Compound  Symmetry  Theory  Formation energy per atom [eV per atom]
tetragonal La₂Pt₂In  P4/mbm, no. 127  DFT (r2SCAN)  -1.18